{"formula": "bare Pnma-NiSi(010) (shortest cell edge along b)", "case": "C atom (bonded to 3 H and Si; one of 6 alike) of intact adsorbed SiMe3(NHSiMe3), coverage 0.44 per nm²", "xc": "RPBE ΔSCF on r2SCAN+rVV10 geometries", "remark": "not checked against measurements; the thin slab distorts; the surface is metastable, as it has a lower form; at best metastable, as a reacted form is lower", "core-level C 1s binding-energy shift (relative to C bonded to 3 H and Si in gaseous SiMe3(NHSiMe3), after adding the adsorbate-free surface's work function) [eV]": -0.91}
{"formula": "a-HfO2 with OH coverage of 6.7 nm⁻²", "case": "F atom (bonded to Ta, and to Hf of the surface; F-Ta 2.11 Å, F-surface Hf 2.18 Å) of intact adsorbed TaF5, coverage 0.84 per nm²", "xc": "r2SCAN on r2SCAN+rVV10 geometries", "remark": "one small patch, and a learned potential made the glass", "ground-state QTAIM charge of F [e]": -0.74, "QTAIM charge of F in the presence of the core hole, including the hole's charge [e]": -0.01, "gain in QTAIM electron population of the adsorbate due to the core hole (exaggerates the charge transfer)": 0.22}
{"formula": "diamond cubic Si", "case": "nitrogen-bismuth pair (N_i–Bi_Si), net spin 0 μB at charge +2 and 1 μB at charge +1", "xc": "r²SCAN", "remark": "one charge would lose its carrier to a band; such values missed their lab check", "PL FWHM (0 K, electron capture, initial charge +2) [eV]": 0.07}
{"formula": "surface-fluorinated monoclinic ZrO2(-111) (F coverage: 18.0 atoms/nm²)", "case": "reaction Zr(tfac)2* + F* + Htfac(g) → Zr(tfac)3* + HF(g) (tfac = trifluoroacetylacetonate) at a top Zr atom (originally bonded to 6 F; already out on the surface, 6.4 Å from its lattice site), in a rebuilt form of the surface, 1.33 nm² cell", "xc": "ωB97M-V//r2SCAN+rVV10", "remark": "not checked against measurements; crowded by its periodic images; includes a rearrangement of the surface; the surface has many rebuilt forms, and lower ones may exist; the surface is metastable, as it has a lower form", "energy change on ligand uptake [eV]": 0.13}
{"formula": "reaction Ru(acac)(CO)2* → Ru(CO)2* + acac* on Al/Ru-terminated RuAl(110)", "case": "acac: acetylacetonate", "xc": "harmonic transition-state theory on r2SCAN+rVV10//rev-vdW-DF2", "remark": "the same calculation in rev-vdW-DF2 missed its lab check on barriers; DFT didn't follow the whole path; the slab's lower magnetic state isn't used", "log₁₀ of the forward rate constant kf (s⁻¹) at 200 °C": 4.1, "log₁₀ of the forward rate constant kf (s⁻¹) at 300 °C": 5.6, "log₁₀ of the forward rate constant kf (s⁻¹) at 400 °C": 6.6, "log10 of the reverse rate constant in s⁻¹ at 300 °C, per site at unit coverages": 2.2}
{"formula": "free-standing HfO2 slab (parent phase: antipolar orthorhombic Pbca, orientation: (001), cation layers: 6)", "case": "indexed on a 10.0 × 5.2 × 5.0 Å cell, bare, doped with 2 Gd for Hf and 1 O vacancy per 52 Å² cell, dopants in the second cation layer", "xc": "r2SCAN on r2SCAN+rVV10 geometries", "remark": "the same calculation in r2SCAN+rVV10 missed its lab check; includes a move of the O vacancy to the surface; includes a rearrangement of a face with the dopants in the middle", "segregation energy relative to the film center (negative if favorable) [eV per Gd]": -0.373}
{"formula": "dissociation of adsorbed SiBrCH3 into adsorbed SiCH3 and Br on Si/Ti-terminated C54 TiSi2(131) (a < b < c setting)", "xc": "optB88-vdW//rev-vdW-DF2", "remark": "not checked against measurements", "ΔEr (each adsorbed species calculated separately) [eV]": -0.97}
{"formula": "Al", "sg": "Fm-3m", "case": "I trapped at a vacancy, I next to 12 Al, including the vacancy's formation, I taken from HI with release of H2", "xc": "r2SCAN+rVV10 on rescaled r2SCAN geometries", "remark": "not checked against measurements", "E_sol (no ZPE) [eV]": 3.08, "solution energy including r2SCAN zero-point energy [eV]": 3.10}
{"formula": "clean AlAs(001)-c(4×4)β surface", "case": "reaction Si2H6(g) → SiH3* + SiH3* (dissociative adsorption) at the two atoms of one dimer (bare As and bare As), the dimer is the middle one of its block, 1.28 nm² cell", "xc": "r2SCAN+rVV10", "remark": "not checked against measurements", "reactant adsorption energy (negative if bound) [eV]": -0.35}
{"formula": "cubic CoAl", "sg": "Pm-3m", "case": "anti-site disordering, long-range order parameter 0.51, where 1 is ordered and 0 random, begun with parallel moments", "xc": "PBEsol", "remark": "a cell changed shape, which a film might not allow", "D_calc [g/cm^3]": 6.02, "volume change relative to the perfect crystal with the same number of lattice sites (uncertainty at least 0.5 percentage points) [%]": 5.6}
{"formula": "first intermediate in the aqueous cleavage of the Si-O bond of SiF3-OZr(OH)3 (a cluster model of a silicate of Zr) by water (helped by H3PO4)", "case": "3 further explicit waters, etchant at 1 mol/L, associative path; at this point: adduct", "xc": "ωB97M-V/SMD//B3LYP-D4", "Wiberg index of the scissile Si–O bond to the leaving group": 0.72, "IAO net charge q(Si) of the central atom [e]": 1.98, "partial charge on the leaving oxygen from intrinsic atomic orbital analysis [e]": -0.90}
{"formula": "4H-SiC", "sg": "P63mc", "case": "Be on Si's site next to P on Si's site, 4H polytype, charge -1, on the Si site with 4 C at 1.88 to 1.89 Å and the Si site with 4 C at 1.89 to 1.90 Å, atom: C with 1 P at 1.76 Å, 2 Si at 1.87 Å and 1 Be at 1.97 Å, 1.8 Å from the defect", "xc": "r²SCAN", "C Bader charge q (ground state) [e]": -2.50, "shift in the QTAIM atomic charge of C from its value in the defect-free crystal [e]": 0.23}
{"formula": "bixbyite In2O3", "sg": "Ia-3", "case": "Mo on In's site next to interstitial F, charge +1, spin 1/2, on the In site with 6 O at a mean 2.19 Å, about C1 symmetry, nucleus: Mo with 6 O at 1.85 to 2.18 Å and 1 F at 2.07 Å, part of the defect and with the most spin", "xc": "r2SCAN on HSE06 geometries", "remark": "not checked against measurements", "CQ(⁹⁵Mo) [MHz]": -4.71}
{"formula": "hexagonal GaN", "case": "vacancy-boron pair (Va_Ga–B_Ga), charge -2, C1 symmetry, local vibrational mode: the 3rd highest of 5 found about its light atoms, in a phonon gap", "xc": "r²SCAN", "remark": "the defect has a further local mode, which wasn't calculated", "kinetic energy distribution (KED) fraction for the B atom in the defect": 0.21, "fraction of the mode's kinetic energy on one N atom 1.65 Å from the defect B atom": 0.18, "fraction of the mode's kinetic energy on one N atom 1.67 Å from the defect B atom": 0.18, "fraction of the mode's kinetic energy on one N atom 1.66 Å from the defect B atom": 0.12, "fraction of the mode's kinetic energy on one N atom 1.59 Å from the defect B atom": 0.11, "polar angle θ of the displacement relative to c (defect B) [degrees]": 54}
{"formula": "TiSi2O6 glass", "case": "one H2O molecule, at one cell's lowest site, centred 2.28 Å from the nearest atom of the undisturbed glass, closest contact H to O 1.63 Å", "xc": "r2SCAN on r2SCAN+rVV10 geometries", "remark": "not checked against measurements; a learned potential made the glass; bonds of the glass change", "gas insertion energy E_ins (w.r.t. the free gas, negative for binding) [eV]": -1.21}
{"formula": "shorted MIM capacitor with a wurtzite Al0.67Sc0.33N(0001) dielectric and Pt(111) electrodes", "case": "8 cation planes thick, ordered alloy with zigzag chains of the rarer cation, fcc Pt strained to fit the film, abrupt single-domain model, with W in place of the metal of the electrode's first plane at its top interface, at the bottom electrode", "xc": "r2SCAN+rVV10", "remark": "this method missed its lab check; an electrode reconstructed; includes any change in the interface's bonding", "change in the interfacial barrier EC − EF on ferroelectric switching (P away from minus toward the electrode) [eV]": -0.46, "effective screening length of the metal–ferroelectric interface [Å]": -0.018}
{"formula": "Si-Si cleavage step of a-Si etching by aqueous OH⁻ (modeled at SiH2-SiH2 in the ring cluster SiH2(SiH2)4)", "case": "3 further explicit waters, etchant at 1 mol/L, associative path", "xc": "LC-ωPBE-D3(BJ)/SMD//B3LYP-D4", "remark": "this method missed its lab check; the change with temperature is unreliable", "log10 k (Eyring, per bond, k in s⁻¹, 80 °C, 1 M etchant)": 1.2}
{"formula": "clean amorphous InGaZnO4 after addition of HCl at 6.0 nm⁻²", "case": "recoil ejection of H2O from the surface, kick along the outward normal to the group H2O as a whole, which has 1 O-Ga bond to the surface and whose O lies 1.87 Å below the highest atom, 1.16 nm² cell at 0 K, one trajectory after a recoil of 2.936 eV", "xc": "r2SCAN molecular dynamics", "remark": "may be off, as the trajectory didn't conserve energy well; a learned potential made the glass", "normal component of the H2O kinetic energy after 140.8 fs [eV]": 0.27, "normal component of the H2O kinetic energy after 169.3 fs [eV]": 0.28, "normal component of the H2O kinetic energy after 197.8 fs [eV]": 0.27}
{"formula": "quartz (SiO2)", "sg": "P3221", "case": "zirconium-sulfur pair (Zr_Si–S_O), charge +3, spin 1/2, about C1 symmetry, nucleus: Zr with 6 O at 1.88 to 2.63 Å, part of the defect, 3.82 Å from the atom with the most spin", "xc": "DD-PBE0 on HSE06 geometries", "⁹¹Zr quadrupole coupling constant CQ [MHz]": -55.7, "net unpaired spin inside the atomic Voronoi polyhedron [electrons]": 0.002}
{"formula": "single adatom of Nb at a step of type A (square microfacet) on Pd(111)", "xc": "transition-state theory on PBEsol", "remark": "the same calculation in r2SCAN+rVV10 missed its lab check on barriers; the adatom is metastable, as it's lower once it enters or rearranges the surface", "periphery-diffusion hopping rate per path along the foot of the step at 25 °C [s⁻¹]": 0.094, "periphery-diffusion hopping rate per path along the foot of the step at 100 °C [s⁻¹]": 52, "periphery-diffusion hopping rate per path along the foot of the step at 250 °C [s⁻¹]": 69000, "periphery-diffusion hopping rate per path along the foot of the step at 400 °C [s⁻¹]": 3.8e+06}
{"formula": "rock-salt ZrN", "case": "titanium atom occupying a zirconium lattice site (Ti_Zr)", "xc": "PBEsol", "remark": "not checked against measurements", "change in defect formation energy at -1.5% volumetric strain under hydrostatic deformation [meV]": -113, "change in defect formation energy at +1.5% volumetric strain under hydrostatic deformation [meV]": 106, "ΔEf at -2% biaxial strain in the (001) plane [meV]": -273, "ΔEf at +2% biaxial strain in the (001) plane [meV]": 202, "formation energy relative to the unstrained crystal at -1% strain under [100] uniaxial stress [meV]": -54, "formation energy relative to the unstrained crystal at +1% strain under [100] uniaxial stress [meV]": 45}
{"formula": "bare Ag(111) surface", "case": "ordered monolayer of the carboxylic acid C3H6O2 (R-COOH → RCOO* + ½ H2, R = ethyl), 3.97 molecules per nm², 2 per cell", "xc": "BEEF-vdW on rev-vdW-DF2 geometries", "remark": "not checked against measurements", "energy of reaction per attached molecule starting from the unfunctionalised substrate and the gas (negative if downhill) [eV]": -0.17, "bare-surface work function Φ0 [eV]": 4.67}
{"formula": "an extra Li atom in amorphous TiSi2O6", "case": "charge +1, Fermi level at mid-gap, mean over cells' lowest sites", "xc": "PBEsol on r2SCAN geometries", "remark": "not checked against measurements; a learned potential made the glass", "solution energy referenced to bulk Li [eV]": -3.01, "incorporation energy relative to an isolated Li atom [eV]": -4.69}
{"formula": "Ru_Al substitutional defect at the coincidence interface between RuAl(110) and O-terminated SiO2(0001) (α-quartz)", "case": "one antisite atom per 1.26 nm², matched at 10:6 surface cells, rotated by 0°, SiO2 strained by 1.1% and -1%", "xc": "RPBE", "remark": "not checked against measurements; an idealized interface, with no sites tried inside the SiO2; the partner has distorted; the host has moments that may be an artifact; the interface was relaxed in a higher electronic state", "solute binding energy at the most stable site relative to a substitutional site in bulk RuAl, negative if bound [eV]": -0.10}
{"formula": "In-Zn-O in the amorphous phase (In:Zn at. ratio 5:1)", "case": "60 In atoms, defect-free, quenched sample 6", "xc": "r²SCAN", "remark": "not checked against measurements; a learned potential made the glass", "In 1s XPS binding energy shift from the all-In average (initial-state approximation, mean of the 29 sites coordinated to 5 O) [eV]": 0.08, "In 1s XPS binding energy shift from the all-In average (initial-state approximation, mean of the 29 sites coordinated to 6 O) [eV]": -0.10}
{"formula": "orthorhombic TiSi", "sg": "Pnma", "case": "beryllium atom occupying a silicon lattice site (Be_Si)", "xc": "optB86b-vdW on r2SCAN geometries", "remark": "not checked against measurements", "solution energy of Be relative to bulk Be and bulk Si [eV]": 0.79}
{"formula": "Al(CH3)2Cl* → Al(CH3)Cl* + CH3* on the Al/Ir-terminated IrAl(110) surface with 3.9 preadsorbed Al atoms/nm²", "case": "1.02 nm² cell", "xc": "r2SCAN+rVV10//rev-vdW-DF2", "remark": "the same calculation in rev-vdW-DF2 missed its lab check on clean surfaces' barriers; it may split as it lands; the saddle is mainly another motion than the bond's breaking; further bonds break past the saddle", "activation energy (Ea) relative to the adsorbed reactant state [eV]": 0.53}
{"formula": "SrF2 bulk", "sg": "Fm-3m", "case": "etch reaction SrF2(s) + HBr(g) → SrFBr(g) + HF(g)", "xc": "HSE06-D3(BJ)//r2SCAN+rVV10", "remark": "only r2SCAN+rVV10 has a lab check's verdict", "overall reaction energy, normalised to the number of atoms removed [eV]": 4.05}
{"formula": "hydroxylated monoclinic ZrO2(001), with 7.5 bridging OH per nm²", "case": "etch step *Zr + *OH + HF(g) + NH3(g) → *Zr-F + H2O(g) + NH3(g) (HF turning OH into H2O, with NH3 as the proton's relay), 1.07 nm² cell", "xc": "rev-vdW-DF2//r2SCAN+rVV10", "remark": "not checked against measurements; the product is barely a minimum", "energy change on forming the adsorbed products from the separated reactants [eV]": -1.47}
{"formula": "3C-GaP", "case": "chromium atom occupying a gallium lattice site (Cr_Ga), charge 0, spin 3/2, about C3v symmetry", "xc": "DD-PBE0 on HSE06 geometries", "net unpaired spin on all chromium atoms combined [electrons]": 3.15, "net unpaired spin on all gallium atoms combined [electrons]": 0.14, "net unpaired spin on all phosphorus atoms combined [electrons]": -0.29}
{"formula": "a-La2O3/a-SiO2 interface with a nearby oxygen vacancy", "case": "4.0 Å into the amorphous La2O3 from interface 2, at a site bonded to 4 La", "xc": "HISS", "remark": "one site in one model; a metastable level in HSE06; not converged with the cell's size; the same calculation in HSE06 missed its lab check", "defect level (+1/0) above EV of a-La2O3 [eV]": 4.34}
{"formula": "HfO2 in the tetragonal P42/nmc phase with 3.12% anion-site C substitution and compensating vacancies on 3.12% of the O sites", "case": "stress-free, Hf32C2O60 cell", "xc": "LDA", "remark": "not checked against measurements; the tetragonal cell is distorted, and is tetragonal only on average", "minimum pseudocubic lattice parameter [Å]": 5.023, "intermediate pseudocubic lattice parameter [Å]": 5.036, "length of the longest pseudocubic cell edge [Å]": 5.081}